Simulation summary

ScWN3 [P21/m], niobium incorporated on the tungsten sublattice
functional: DD-RSH-CAM
E(3+/-) - E_VBM: 0.96 eV
E_CBM - E(3+/-): 1.94 eV